Calculated properties

Crystal; System; Functional; Remark; Result
isolated neutral Si–Pb diatomic system; interaction energy as a fraction of the bare internuclear repulsion, lowest state identified; scalar-relativistic r2SCAN; "not checked against measurements; lacks spin-orbit coupling, which matters here"; "screening function Φ(R = 1.6 Å) 0.000926; screening function Φ(R = 1.8 Å) 0.000294; screening function Φ(R = 2 Å) -5.42e-05; screening function Φ(R = 2.2 Å) -0.000268"
isolated neutral Ni–Bi diatomic system; interaction energy as a fraction of the bare internuclear repulsion, lowest state identified; scalar-relativistic r2SCAN; "not checked against measurements; lacks spin-orbit coupling, which matters here"; "screening function Φ(R = 1.6 Å) 0.000537; screening function Φ(R = 1.8 Å) 0.000157; screening function Φ(R = 2 Å) -1.95e-05; screening function Φ(R = 2.2 Å) -0.000108"
isolated neutral Ne–Sn diatomic system; interaction energy as a fraction of the bare internuclear repulsion, lowest state identified; scalar-relativistic r2SCAN; not checked against measurements; "screening function Φ(R = 0.2 Å) 0.254; screening function Φ(R = 0.25 Å) 0.195; screening function Φ(R = 0.3 Å) 0.154; screening function Φ(R = 0.35 Å) 0.125; screening function Φ(R = 0.4 Å) 0.103; screening function Φ(R = 0.45 Å) 0.0841"
isolated neutral Rh–Tl diatomic system; interaction energy as a fraction of the bare internuclear repulsion, lowest state identified; scalar-relativistic r2SCAN; "not checked against measurements; lacks spin-orbit coupling, which matters here"; "screening function Φ(R = 1.8 Å) 0.000244; screening function Φ(R = 2 Å) 4.8e-05; screening function Φ(R = 2.2 Å) -4.89e-05; screening function Φ(R = 2.4 Å) -9.42e-05"
isolated neutral Sc–Ni diatomic system; interaction energy as a fraction of the bare internuclear repulsion, lowest state identified; scalar-relativistic r2SCAN; not checked against measurements; screening function Φ(R = 1.8 Å) -0.000536
isolated neutral Ni–Zr diatomic system; interaction energy as a fraction of the bare internuclear repulsion, lowest state identified; scalar-relativistic r2SCAN; not checked against measurements; "screening function Φ(R = 0.6 Å) 0.0370; screening function Φ(R = 0.7 Å) 0.0233; screening function Φ(R = 0.8 Å) 0.0148"
an isolated pair of neutral Zn and Hf atoms; lowest electronic state found, the interaction energy over the bare nuclei's repulsion; scalar-relativistic r2SCAN; not checked against measurements; "screening function Φ(R = 0.35 Å) 0.0860; screening function Φ(R = 0.4 Å) 0.0661; screening function Φ(R = 0.45 Å) 0.0518; screening function Φ(R = 0.5 Å) 0.0413; screening function Φ(R = 0.6 Å) 0.0265; screening function Φ(R = 0.7 Å) 0.0168"
an isolated pair of neutral Be and Sc atoms; lowest electronic state found, the interaction energy over the bare nuclei's repulsion; scalar-relativistic r2SCAN; not checked against measurements; "screening function Φ(R = 0.7 Å) 0.0552; screening function Φ(R = 0.8 Å) 0.0394; screening function Φ(R = 0.9 Å) 0.0275; screening function Φ(R = 1 Å) 0.0191; screening function Φ(R = 1.1 Å) 0.0135; screening function Φ(R = 1.2 Å) 0.00983"
an isolated pair of neutral Br and In atoms; lowest electronic state found, the interaction energy over the bare nuclei's repulsion; scalar-relativistic r2SCAN; not checked against measurements; screening function Φ(R = 2.2 Å) -0.000301
an isolated pair of neutral Si and Mn atoms; lowest electronic state found, the interaction energy over the bare nuclei's repulsion; scalar-relativistic r2SCAN; not checked against measurements; "screening function Φ(R = 0.15 Å) 0.352; screening function Φ(R = 0.2 Å) 0.269; screening function Φ(R = 0.25 Å) 0.215; screening function Φ(R = 0.3 Å) 0.171; screening function Φ(R = 0.35 Å) 0.135; screening function Φ(R = 0.4 Å) 0.107"
isolated neutral Cu–Mo diatomic system; interaction energy as a fraction of the bare internuclear repulsion, lowest state identified; scalar-relativistic r2SCAN; not checked against measurements; "screening function Φ(R = 1.3 Å) 0.00217; screening function Φ(R = 1.4 Å) 0.00146; screening function Φ(R = 1.5 Å) 0.000955; screening function Φ(R = 1.6 Å) 0.000597; screening function Φ(R = 1.8 Å) 0.000160; screening function Φ(R = 2 Å) -6.47e-05"
isolated neutral Mg–Lu diatomic system; interaction energy as a fraction of the bare internuclear repulsion, lowest state identified; scalar-relativistic r2SCAN; not checked against measurements; "screening function Φ(R = 2 Å) 0.000557; screening function Φ(R = 2.2 Å) 0.000320; screening function Φ(R = 2.4 Å) 0.000174; screening function Φ(R = 2.6 Å) 5.49e-05; screening function Φ(R = 2.8 Å) -3.71e-05; screening function Φ(R = 3 Å) -8.77e-05"
isolated neutral Cu–In diatomic system; interaction energy as a fraction of the bare internuclear repulsion, lowest state identified; scalar-relativistic r2SCAN; not checked against measurements; "screening function Φ(R = 1.3 Å) 0.00250; screening function Φ(R = 1.4 Å) 0.00168; screening function Φ(R = 1.5 Å) 0.00111; screening function Φ(R = 1.6 Å) 0.000696; screening function Φ(R = 1.8 Å) 0.000187; screening function Φ(R = 2 Å) -7.37e-05"
isolated neutral K–Re diatomic system; interaction energy as a fraction of the bare internuclear repulsion, lowest state identified; scalar-relativistic r2SCAN; not checked against measurements; "screening function Φ(R = 0.7 Å) 0.0210; screening function Φ(R = 0.8 Å) 0.0144; screening function Φ(R = 0.9 Å) 0.00997"
isolated neutral Mn–Rh diatomic system; interaction energy as a fraction of the bare internuclear repulsion, lowest state identified; scalar-relativistic r2SCAN; not checked against measurements; "screening function Φ(R = 1.2 Å) 0.00275; screening function Φ(R = 1.3 Å) 0.00172; screening function Φ(R = 1.4 Å) 0.00105; screening function Φ(R = 1.5 Å) 0.000583; screening function Φ(R = 1.6 Å) 0.000250; screening function Φ(R = 1.8 Å) -0.000101"
isolated neutral O–Pb diatomic system; interaction energy as a fraction of the bare internuclear repulsion, lowest state identified; scalar-relativistic r2SCAN; "not checked against measurements; lacks spin-orbit coupling, which matters here"; "screening function Φ(R = 0.9 Å) 0.0120; screening function Φ(R = 1 Å) 0.00836; screening function Φ(R = 1.1 Å) 0.00564; screening function Φ(R = 1.2 Å) 0.00353; screening function Φ(R = 1.3 Å) 0.00198; screening function Φ(R = 1.4 Å) 0.000885"
isolated Na⁰–Na⁰ atom pair; interaction energy as a fraction of the bare internuclear repulsion, lowest state identified; scalar-relativistic r2SCAN; not checked against measurements; "screening function Φ(R = 1.4 Å) 0.00468; screening function Φ(R = 1.5 Å) 0.00344; screening function Φ(R = 1.6 Å) 0.00257; screening function Φ(R = 1.8 Å) 0.00145; screening function Φ(R = 2 Å) 0.000729; screening function Φ(R = 2.2 Å) 0.000183"
isolated neutral Y–Au diatomic system; interaction energy as a fraction of the bare internuclear repulsion, lowest state identified; scalar-relativistic r2SCAN; not checked against measurements; "screening function Φ(R = 1.4 Å) 0.00127; screening function Φ(R = 1.5 Å) 0.000859; screening function Φ(R = 1.6 Å) 0.000565; screening function Φ(R = 1.8 Å) 0.000202; screening function Φ(R = 2 Å) -1.18e-06; screening function Φ(R = 2.2 Å) -0.000113"
isolated neutral Co–Bi diatomic system; interaction energy as a fraction of the bare internuclear repulsion, lowest state identified; scalar-relativistic r2SCAN; not checked against measurements; "screening function Φ(R = 0.8 Å) 0.0123; screening function Φ(R = 0.9 Å) 0.00855"
isolated neutral P–Tl diatomic system; interaction energy as a fraction of the bare internuclear repulsion, lowest state identified; scalar-relativistic r2SCAN; "not checked against measurements; lacks spin-orbit coupling, which matters here"; "screening function Φ(R = 1.6 Å) 0.000860; screening function Φ(R = 1.8 Å) 0.000299; screening function Φ(R = 2 Å) 1.83e-05; screening function Φ(R = 2.2 Å) -0.000149; screening function Φ(R = 2.4 Å) -0.000221"
isolated neutral Ga–Y diatomic system; interaction energy as a fraction of the bare internuclear repulsion, lowest state identified; scalar-relativistic r2SCAN; not checked against measurements; "screening function Φ(R = 2.2 Å) -2.11e-05; screening function Φ(R = 2.4 Å) -0.000163"
isolated neutral Be–Ta diatomic system; interaction energy as a fraction of the bare internuclear repulsion, lowest state identified; scalar-relativistic r2SCAN; "not checked against measurements; lacks spin-orbit coupling, which matters here"; "screening function Φ(R = 0.7 Å) 0.0261; screening function Φ(R = 0.8 Å) 0.0181; screening function Φ(R = 0.9 Å) 0.0125; screening function Φ(R = 1 Å) 0.00852; screening function Φ(R = 1.1 Å) 0.00587; screening function Φ(R = 1.2 Å) 0.00411"
isolated neutral Cd–Hg diatomic system; interaction energy as a fraction of the bare internuclear repulsion, lowest state identified; scalar-relativistic r2SCAN; not checked against measurements; "screening function Φ(R = 0.9 Å) 0.00820; screening function Φ(R = 1 Å) 0.00584; screening function Φ(R = 1.1 Å) 0.00418; screening function Φ(R = 1.2 Å) 0.00301; screening function Φ(R = 1.3 Å) 0.00218; screening function Φ(R = 1.4 Å) 0.00156"
isolated neutral K–Fe diatomic system; interaction energy as a fraction of the bare internuclear repulsion, lowest state identified; scalar-relativistic r2SCAN; not checked against measurements; "screening function Φ(R = 0.5 Å) 0.0668; screening function Φ(R = 0.6 Å) 0.0446; screening function Φ(R = 0.7 Å) 0.0283; screening function Φ(R = 0.8 Å) 0.0187; screening function Φ(R = 0.9 Å) 0.0130; screening function Φ(R = 1 Å) 0.00927"
isolated neutral Zn–Cd diatomic system; interaction energy as a fraction of the bare internuclear repulsion, lowest state identified; scalar-relativistic r2SCAN; not checked against measurements; "screening function Φ(R = 0.8 Å) 0.0156; screening function Φ(R = 0.9 Å) 0.0111; screening function Φ(R = 1 Å) 0.00795; screening function Φ(R = 1.1 Å) 0.00559; screening function Φ(R = 1.2 Å) 0.00389; screening function Φ(R = 1.3 Å) 0.00271"
an isolated pair of neutral B and Zn atoms; lowest electronic state found, the interaction energy over the bare nuclei's repulsion; scalar-relativistic r2SCAN; not checked against measurements; "screening function Φ(R = 0.8 Å) 0.0227; screening function Φ(R = 0.9 Å) 0.0161; screening function Φ(R = 1 Å) 0.0116; screening function Φ(R = 1.1 Å) 0.00823; screening function Φ(R = 1.2 Å) 0.00572; screening function Φ(R = 1.3 Å) 0.00384"
an isolated pair of neutral V and Tl atoms; lowest electronic state found, the interaction energy over the bare nuclei's repulsion; scalar-relativistic r2SCAN; not checked against measurements; "screening function Φ(R = 0.3 Å) 0.116; screening function Φ(R = 0.35 Å) 0.0902; screening function Φ(R = 0.4 Å) 0.0704; screening function Φ(R = 0.45 Å) 0.0559; screening function Φ(R = 0.5 Å) 0.0452; screening function Φ(R = 0.6 Å) 0.0300"
isolated neutral B–Xe diatomic system; interaction energy as a fraction of the bare internuclear repulsion, lowest state identified; scalar-relativistic r2SCAN; not checked against measurements; "screening function Φ(R = 2.8 Å) 5.26e-06; screening function Φ(R = 3 Å) -2.18e-05"
an isolated pair of neutral Be and Al atoms; lowest electronic state found, the interaction energy over the bare nuclei's repulsion; scalar-relativistic r2SCAN; not checked against measurements; "screening function Φ(R = 0.6 Å) 0.0859; screening function Φ(R = 0.7 Å) 0.0623; screening function Φ(R = 0.8 Å) 0.0470; screening function Φ(R = 0.9 Å) 0.0367; screening function Φ(R = 1 Å) 0.0294; screening function Φ(R = 1.1 Å) 0.0235"
isolated neutral Ba–Hg diatomic system; interaction energy as a fraction of the bare internuclear repulsion, lowest state identified; scalar-relativistic r2SCAN; not checked against measurements; "screening function Φ(R = 0.4 Å) 0.0577; screening function Φ(R = 0.45 Å) 0.0456; screening function Φ(R = 0.5 Å) 0.0367; screening function Φ(R = 0.6 Å) 0.0245; screening function Φ(R = 0.7 Å) 0.0166; screening function Φ(R = 0.8 Å) 0.0116"
an isolated pair of neutral Ca and Hg atoms; lowest electronic state found, the interaction energy over the bare nuclei's repulsion; scalar-relativistic r2SCAN; not checked against measurements; "screening function Φ(R = 0.3 Å) 0.119; screening function Φ(R = 0.35 Å) 0.0932; screening function Φ(R = 0.4 Å) 0.0735; screening function Φ(R = 0.45 Å) 0.0585; screening function Φ(R = 0.5 Å) 0.0473; screening function Φ(R = 0.6 Å) 0.0321"
isolated neutral Y–Ir diatomic system; interaction energy as a fraction of the bare internuclear repulsion, lowest state identified; scalar-relativistic r2SCAN; not checked against measurements; "screening function Φ(R = 0.35 Å) 0.0820; screening function Φ(R = 0.4 Å) 0.0645; screening function Φ(R = 0.45 Å) 0.0509; screening function Φ(R = 0.5 Å) 0.0400; screening function Φ(R = 0.6 Å) 0.0256; screening function Φ(R = 0.7 Å) 0.0172"